DFT results

HSE run on MgCu2SiS2Se2 [Fmm2] finished: bulk modulus = 67 GPa
r²SCAN run on MnRu2Bi [Fm-3m] finished: volume = 15.9 Å³ per atom
r²SCAN run on Hf3V3C5N [#123] (remark: doubtful) finished: net moment = 0.19 μB per atom
M06-SX run on CsY2TlSe4 [#187] finished: calculated band gap = 2.49 eV
PBEsol+DMFT run on Mn2Fe2HfZrSi4 [#21], shear strain of +5.4% between the [010] and [001] directions finished: largest lasting moment of a d shell in the paramagnet = 2.504 μB, largest instantaneous moment of a d shell = 2.904 μB
MACE-MPA-0 (machine-learned potential) run on Mn3Pb [#99] (remark: doubtful) finished: elastic Debye temperature = 269.4 K
r²SCAN run on SrGa2O4 [#227] finished: static permittivity = 12.4 [experimental value: SrGa2O4 (P21/c): static permittivity = 9.2 (ceramic, microwave frequency, sintered at 1275 C)]
HSE run on Li3Tl [Fm-3m], at 1.5 GPa (remark: without LO-TO splitting) finished: top optical phonon = 365 cm⁻¹
r²SCAN run on NaGaSiO4 [#82] (remark: doubtful) finished: hole mass (harmonic mean over directions) = 2.988 m_e
GGA-PBEsol run on BaGa4Zn3 [#123] finished: lowest optical phonon at the zone centre (negative if imaginary) = 31.06 cm⁻¹, resistivity from phonons at 300 K (in the basal plane) = 19.20 μΩ cm, resistivity from phonons at 300 K (along c) = 62.75 μΩ cm, electron-phonon coupling constant λ = 0.652, electrons' mean free path at 300 K = 6.200 nm
PET-OMat-S (machine-learned potential) run on Sc3CoIn2 [#123], (110) biaxial strain, ε = +1.2% finished: energy relative to the unstrained cell = 2.565 meV/atom, mean in-plane stress, positive in tension = 1.645 GPa
DFT-LDA run on Cd2OS [Cm] (remark: doubtful: it includes the strain energy of another functional's geometry) finished: energy of formation = -0.90 eV per atom
PET-OMAD-S+D3(BJ) (machine-learned potential) run on NaTlZnS2 [#12] finished: energy of formation = -0.78 eV per atom
CHGNet 0.3.0 (machine-learned potential) run on Hf3CO2 [Immm], +2% biaxial strain in the (001) plane (remark: without LO-TO splitting) finished: top optical phonon = 578 cm⁻¹
PBEsol+DMFT run on W5Mo [#164] finished: largest lasting moment of a d shell in the paramagnet = 0.000 μB, largest instantaneous moment of a d shell = 1.714 μB, mass enhancement of the quasiparticles = 1.016
DFT-LDA run on SrMg2P2 [#164], uniaxial ε_[0001] = +2.4%, ε_⊥ = 0 finished: energy relative to the unstrained cell = 4.208 meV/atom, uniaxial stress, positive in tension = 2.466 GPa